Computed values

Within r²SCAN molecular dynamics, the recoil ejection of Al from the surface of pristine Al(100) (kick 25° from the outward normal at a random open azimuth to the Al atom, which has 8 Al-Al bonds to the surface and is outermost, 1.27 nm² cell at 0 K, one trajectory after a recoil of 5.666 eV) is found to have an upward displacement of the Al atom at 77.48 fs of 3.56 Å, an upward displacement of the Al atom at 95.29 fs of 4.05 Å, an upward displacement of the Al atom at 117.26 fs of 4.53 Å and an upward displacement of the Al atom at 145.65 fs of 5.03 Å.